DFT results

P4mm PbTiO3(001) slab between two SrO-terminated SrRuO3(001) electrodes held at the same potential, 17 cation planes thick, ending in TiO2, cubic perovskite SrRuO3 strained to fit the film, abrupt single-domain model, with Zr in place of all the outermost cations at its top interface, polarized toward the top interface, planes counted from the interface that the polarization points away from | r²SCAN+rVV10 (remark: not checked against measurements) | LDOS at E_F (cation plane 1): 0.012 per eV per cation | LDOS at E_F (cation plane 2): 0.0028 per eV per cation | LDOS at E_F (cation plane 3): 0.00031 per eV per cation | LDOS at E_F (cation plane 4): 0.00012 per eV per cation | LDOS at E_F (cation plane 5): 1.4e-05 per eV per cation | LDOS at E_F (cation plane 6): 4.2e-06 per eV per cation
a shorted capacitor of polar (Pca21) Hf0.5Zr0.5O2 (001) between Mo(110) electrodes, 8 cation planes thick, ordered alloy, at +2% biaxial strain, bcc Mo strained to fit the film, abrupt single-domain model, polarization counted from cubic fluorite, planes counted from the interface that the polarization points away from | r²SCAN+rVV10 (remark: not checked against measurements) | LDOS at E_F (cation plane 1): 0.10 per eV per cation | LDOS at E_F (cation plane 2): 0.0064 per eV per cation | LDOS at E_F (cation plane 3): 0.00035 per eV per cation | LDOS at E_F (cation plane 4): 3.6e-05 per eV per cation | LDOS at E_F (cation plane 5): 7.5e-05 per eV per cation | LDOS at E_F (cation plane 6): 0.00099 per eV per cation
MFM capacitor at V = 0 (film: Pca21 ZrO2 (001), both electrodes: TiN (111) with Ti termination), 6 cation planes thick, rock-salt TiN strained to fit the film, abrupt single-domain model, polarization counted from cubic fluorite, planes counted from the interface that the polarization points away from | r²SCAN+rVV10 (remark: not checked against measurements) | LDOS at E_F (cation plane 1): 0.23 per eV per cation | LDOS at E_F (cation plane 2): 0.021 per eV per cation | LDOS at E_F (cation plane 3): 0.0043 per eV per cation | LDOS at E_F (cation plane 4): 0.022 per eV per cation | LDOS at E_F (cation plane 5): 0.078 per eV per cation | LDOS at E_F (cation plane 6): 0.33 per eV per cation
Al(111)/w-Al0.67Sc0.33N(0001)/Al(111) capacitor in short circuit, 8 cation planes thick, ordered alloy with zigzag chains of the rarer cation, fcc Al strained to fit the film, abrupt single-domain model, with 1 N added for each outermost cation at its top interface, polarized away from the top interface, planes counted from the interface that the polarization points away from | r²SCAN+rVV10 (remark: not checked against measurements; an electrode reconstructed) | LDOS at E_F (cation plane 1): 0.0015 per eV per cation | LDOS at E_F (cation plane 2): 0.00012 per eV per cation | LDOS at E_F (cation plane 3): 2.9e-05 per eV per cation | LDOS at E_F (cation plane 4): 1.7e-05 per eV per cation | LDOS at E_F (cation plane 5): 0.00012 per eV per cation | LDOS at E_F (cation plane 6): 0.00064 per eV per cation
ferroelectric o-phase (Pca21) ZrO2 (001) layer between two grounded Zr (0001) contacts, 8 cation planes thick, hcp Zr strained to fit the film, abrupt single-domain model, polarization counted from cubic fluorite, planes counted from the interface that the polarization points away from | r²SCAN+rVV10 (remark: not checked against measurements; the electrode is strained by up to 6.2%; an electrode reconstructed) | LDOS at E_F (cation plane 1): 0.18 per eV per cation | LDOS at E_F (cation plane 2): 0.011 per eV per cation | LDOS at E_F (cation plane 3): 0.0013 per eV per cation | LDOS at E_F (cation plane 4): 0.00040 per eV per cation | LDOS at E_F (cation plane 5): 0.0012 per eV per cation | LDOS at E_F (cation plane 6): 0.017 per eV per cation
a shorted capacitor of tetragonal (P4mm) PbTiO3 (001) between Pt(001) electrodes, 17 cation planes thick, ending in PbO, fcc Pt strained to fit the film, abrupt single-domain model, with Ca in place of all the outermost cations at its top interface, polarized away from the top interface, planes counted from the interface that the polarization points away from | r²SCAN+rVV10 (remark: not checked against measurements) | LDOS at E_F (cation plane 1): 0.015 per eV per cation | LDOS at E_F (cation plane 2): 0.0084 per eV per cation | LDOS at E_F (cation plane 3): 0.00052 per eV per cation | LDOS at E_F (cation plane 4): 0.00040 per eV per cation | LDOS at E_F (cation plane 5): 2.6e-05 per eV per cation | LDOS at E_F (cation plane 6): 2.4e-05 per eV per cation
ferroelectric o-phase (Pca21) Hf0.5Zr0.5O2 (111) layer between two grounded Ru (0001) contacts, 6 cation planes thick, ordered alloy, hcp Ru strained to fit the film, abrupt single-domain model, polarization counted from cubic fluorite, with Si in place of all the outermost cations at its top interface, polarized toward the top interface, planes counted from the interface that the polarization points away from | r²SCAN+rVV10 (remark: not checked against measurements; the film became distorted at an interface) | LDOS at E_F (cation plane 1): 0.081 per eV per cation | LDOS at E_F (cation plane 2): 0.0046 per eV per cation | LDOS at E_F (cation plane 3): 0.00021 per eV per cation | LDOS at E_F (cation plane 4): 5.7e-05 per eV per cation | LDOS at E_F (cation plane 5): 0.0012 per eV per cation | LDOS at E_F (cation plane 6): 0.011 per eV per cation
wurtzite Al0.67Sc0.33N (0001) film sandwiched between short-circuited MoO2-terminated SrMoO3(001) electrodes, 8 cation planes thick, ordered alloy with zigzag chains of the rarer cation, cubic perovskite SrMoO3 strained to fit the film, single domain, polarity named as it started, planes counted from the interface that the polarization points away from | r²SCAN+rVV10 (remark: not checked against measurements; the film didn't stay uniform, so its phase and any polarization are only the starting ones; an electrode reconstructed; an interface reacted) | LDOS at E_F (cation plane 1): 0.031 per eV per cation | LDOS at E_F (cation plane 2): 0.0021 per eV per cation | LDOS at E_F (cation plane 3): 0.00022 per eV per cation | LDOS at E_F (cation plane 4): 5.9e-05 per eV per cation | LDOS at E_F (cation plane 5): 0.00014 per eV per cation | LDOS at E_F (cation plane 6): 0.00084 per eV per cation
(0001)-oriented wurtzite Al0.67Sc0.33N between short-circuited titanium-terminated TiN(111) electrodes, 16 cation planes thick, ordered alloy with zigzag chains of the rarer cation, rock-salt TiN strained to fit the film, abrupt single-domain model, planes counted from the interface that the polarization points away from | r²SCAN+rVV10 (remark: not checked against measurements; the electrode is strained by up to 5.6%) | LDOS at E_F (cation plane 1): 0.054 per eV per cation | LDOS at E_F (cation plane 2): 0.0076 per eV per cation | LDOS at E_F (cation plane 3): 0.00079 per eV per cation | LDOS at E_F (cation plane 4): 8.9e-05 per eV per cation | LDOS at E_F (cation plane 5): 1.5e-05 per eV per cation | LDOS at E_F (cation plane 6): 2.2e-06 per eV per cation
short-circuited NbN(110)/wurtzite AlN(0001)/NbN(110) capacitor, 8 cation planes thick, rock-salt NbN strained to fit the film, abrupt single-domain model, planes counted from the interface that the polarization points away from | r²SCAN+rVV10 (remark: not checked against measurements) | LDOS at E_F (cation plane 1): 0.0031 per eV per cation | LDOS at E_F (cation plane 2): 0.00027 per eV per cation | LDOS at E_F (cation plane 3): 3.4e-05 per eV per cation | LDOS at E_F (cation plane 4): 8.3e-06 per eV per cation | LDOS at E_F (cation plane 5): 3.4e-05 per eV per cation | LDOS at E_F (cation plane 6): 0.00024 per eV per cation
MFM capacitor at V = 0 (film: Pca21 ZrO2 (001), both electrodes: TaN (111) with N termination), 8 cation planes thick, rock-salt TaN strained to fit the film, abrupt single-domain model, polarization counted from cubic fluorite, polarity named as it started, planes counted from the interface that the polarization points away from | r²SCAN+rVV10 (remark: not checked against measurements; the film didn't stay uniform, so its phase and any polarization are only the starting ones; an electrode reconstructed) | LDOS at E_F (cation plane 1): 0.0011 per eV per cation | LDOS at E_F (cation plane 2): 5.2e-05 per eV per cation | LDOS at E_F (cation plane 3): 5.7e-06 per eV per cation | LDOS at E_F (cation plane 4): 6.5e-07 per eV per cation | LDOS at E_F (cation plane 5): 5.8e-06 per eV per cation | LDOS at E_F (cation plane 6): 6.7e-05 per eV per cation